Computed values

| crystal | space group | theory | lowest optical-branch frequency at the BZ center (negative for an imaginary mode) [cm^-1] |
|---|---|---|---|
| In4AlAs2Sb3 | Imm2 | PET-MAD-S 1.6 (machine-learned potential) | 36.94 |
| orthorhombic dicalcium manganate | Pbam | MACE-MPA-0 (machine-learned potential) | 128.1 |
| monoclinic Ni₃Sn₂Sb₂ | Cm | PBEsol | 95.80 |
| tetragonal Sc₂Ti₂CBi₂ | I4/mmm | PET-MAD-S 1.6 (machine-learned potential) | 58.46 |